DFT results

According to r2SCAN+D3(BJ)-ATM, a neutral V_N center (site 4 of 8) in monoclinic In6GaAlN8 (Cm) (32-atom cell, μi = μi(pure element)) (remark: doubtful: it includes the strain energy of another functional's geometry) has an E_form of 2.53 eV.
According to DFT-r2SCAN, the (010) surface of VGaO3 (Cmcm) (12.1 Å film) (remark: not the ground state) has a VBM depth below vacuum of 4.04 eV.
At the PBEsol+SOC level, a Co_Mg center in rock-salt MgSe (1 out of 27) shows a total spin moment ms of the cell of 2.993 μ_B, a highest spin magnetic moment among all atomic sites of 2.281 μ_B and a maximum absolute site-resolved orbital moment m_orb of 0.601 μ_B.
According to DFT-PBEsol, monoclinic Mn3Fe4 (C2/m) has a magnetization M of 1.53 Bohr magnetons per atom.
According to PBEsol+D3, orthorhombic In3Sn3GaBi (Pmm2) (remark: doubtful: it includes the strain energy of another functional's geometry) has a formation energy from the elements of 0.01 eV/atom.
According to DFT-r2SCAN, Ni substituting for Zn in ZnTe (P6422) (1 in 12) has a unit cell dimension a of 4.296 Å, a cell length c of 9.618 Å, an average bond length at the dopant site (4 nearest neighbors) of 2.609 Å and a volume change per atom of -1.099 %.
At the PET-OMAD-S (machine-learned potential) level, the (010) surface of Ta6W5Mo (Immm) (6.8 Å film) shows an E_surf of 3.10 J m-2.
According to DFT-HSE06, trigonal SrPb5Te6 (P-31m) has a hole conductivity effective mass (directional harmonic mean) of 0.233 mₑ and a mixing energy relative to SrTe and PbTe in the P63/mmc structure of 2.710 meV atom⁻¹.
According to HISS, tetragonal ZrRhCuSi2 (I-4m2) has an electronic density of states near the Fermi level (within about 0.4 eV) of 0.338 states/eV per atom.
According to DFT-HSE06, orthorhombic BeCd2O3 (Cmc21) has a computed width of the largest electronic gap close to EF of 2.199 eV and a computed gap between the highest occupied and lowest unoccupied levels of 2.199 eV.
According to vdW-DF-C09, an Au_Ag center (next to 3 Ga and 6 Sc) in trigonal ScAgGa (P31m) (1 out of 9) (remark: doubtful: it includes the strain energy of another functional's geometry) has a substitution energy E_sub of -1.09 eV.
At the MS-PBEl level, the (010) surface of Hf2ZrTiN2 (Amm2) (7.5 Å film) shows a vacuum work function of 3.43 eV.
According to DFT (LDA), a neutral V_Cu center in cubic MgCu6O8 (Fm-3m) (periodic cell with 30 atoms) has an electronic density of states near the Fermi level (within about 0.4 eV) of 0.438 states/eV per atom.
At the DFT (LDA) level, an Al_Ge center (site 2 of 2) in monoclinic SnGe2SiSe8 (P2) (1 out of 8) (remark: doubtful) shows a total spin moment ms of the cell of 0.000 μ_B and a highest spin magnetic moment among all atomic sites of 0.000 μ_B.
At the DFT-r2SCAN level, Zn substituting for Ga in Au9Ga2Bi (P6/mmm) (1 in 6) shows a unit cell dimension a of 8.812 Å, a cell length c of 3.312 Å, an average bond length at the dopant site (9 nearest neighbors) of 2.696 Å and a volume change per atom of -0.229 %.
According to DFT-r2SCAN, the (010) surface plane of orthorhombic CoNiB (Fdd2) (6.9 Å thick film) has a vacuum work function of 5.28 eV.
According to rVV10, a neutral V_Nb center (site 4 of 4) in monoclinic Nb4WSe10 (Cm) (periodic cell with 45 atoms) (remark: doubtful: it relaxed to a cell whose proportions differ from the given one's by over 8%) has an electronic density of states near the Fermi level (within about 0.4 eV) of 0.628 states/eV per atom.
According to PBEsol+DMFT, Nb3WO6 (P1) (remark: doubtful: the cell's symmetry or starting geometry may have kept it from a lower structure) has a maximum dynamically screened moment of a d shell in the paramagnetic state of 0.292 μ_B and a maximum equal-time d-shell moment of 1.575 μ_B.
At the HSE12s level, In2MnHf2S6 (C2/m) shows a highest spin magnetic moment among all atomic sites of 4.549 μ_B.
At the DFT-PBEsol level, an Ag_Au center (12-fold site) in tetragonal MgAu5Al (P4/mmm) (1 out of 20) shows a substitution energy E_sub of 0.19 eV.
At the r2SCAN+rVV10 level, a neutral Xe interstitial in MgCdSeTe (Cc) (32-atom cell, from the pure elements) (remark: doubtful: it includes the strain energy of another functional's geometry) shows an E_form of 3.12 eV.
At the DFT-r2SCAN level, a neutral Bi_Se center in hexagonal Bi3Se3O (P63/m) (28-atom cell, μi = μi(pure element)) (remark: doubtful) shows an E_form of 1.02 eV.
In the lab, CdSe (F-43m) shows a band gap of 1.7 eV (sphalerite, 300 K, direct). At the DFT-HSE06 level, cubic CdSe (F-43m) shows a computed width of the largest electronic gap close to EF of 1.475 eV and a computed gap between the highest occupied and lowest unoccupied levels of 1.475 eV.
According to HISS+SOC, the (11-20) surface plane of rhombohedral MgPb4S2Se3 (R3m) (6.2 Å thick film) (remark: doubtful: the cells may differ in a second way, such as a distortion that only some of them made, so their differences needn't come from the stated change) has a computed band-gap energy of 0.96 eV.
According to DFT-HSE06, the (001) surface plane of triclinic AuSbS2 (P-1) (11.9 Å thick film) (remark: doubtful: it includes the strain energy of another functional's geometry) has an E_surf of 0.15 J m-2.
According to DFT-PBEsol, the (110) surface plane of tetragonal VHfTaC3 (I4mm) (6.6 Å thick film) has an electronic density of states near the Fermi level (within about 0.2 eV) of 0.365 states/eV per atom.
According to MEAM (force field), the (100) surface plane of monoclinic Cr4Fe (C2/m) (11.5 Å thick film) has an E_surf of 2.43 J m-2.
According to DFT-HSE06, a two-dimensional crystal of monoclinic SnGeS2Se2 (P21/m) (1-layer) has a computed minimum direct energy gap of 1.202 eV and a hole conductivity effective mass (directional harmonic mean) of 0.557 mₑ.
According to BEEF-vdW, a Re_Pd center in trigonal Pd2In3 (P-3m1) (1 out of 12) (remark: doubtful) has an electronic density of states near the Fermi level (within about 0.4 eV) of 0.361 states/eV per atom.
According to GFN1-xTB (tight binding), trigonal Zr3SSe5 (P3m1) (remark: doubtful: it relaxed to a cell whose proportions differ from the given one's by over 8%) has a computed gap between the highest occupied and lowest unoccupied levels of 0.068 eV.
At the DFT-HSE06 level, a neutral V_C center (site 1 of 4) in monoclinic Hf3Ta4C7 (C2/m) (periodic cell with 42 atoms) shows an electronic density of states near the Fermi level (within about 0.4 eV) of 0.186 states/eV per atom.
According to rev-vdW-DF2, tetragonal Nb3Mo (P4/mmm) has an electronic density of states near the Fermi level (within about 0.4 eV) of 1.114 states/eV per atom.